{"formula": "α-cristobalite SiO2(101) with a single-silanol density of 4.9 nm⁻²", "case": "band of the scissor of NH2 bonded to Hf (one mode per cell) at the reacting site after the step O-HfCl3* + NH3 → O-HfCl2(NH2)* + HCl (earlier: HfCl4 binds at O-H and loses Cl as HCl), 1.6 nm² supercell", "xc": "DFT-PBEsol", "remark": "not checked against measurements; the product may have lower forms", "infrared intensity (per cell, field normal to the surface) [km/mol]": 7.7}
{"formula": "bare Si(001)-2×1", "case": "band of the Ge-H stretch of GeH bonded to three Si (one mode per cell) at the reacting site after the step AsH3(g) → AsH2* + H* (at neighbouring atoms of two dimers in one row (bare Si and bare Ge)), 2.4 nm² supercell", "xc": "r2SCAN+rVV10", "remark": "not checked against measurements; this method's intensities are noisy on Si and Ge, and weak ones by twofold or more; the product may have lower forms", "infrared intensity (per cell, field normal to the surface) [km/mol]": 15}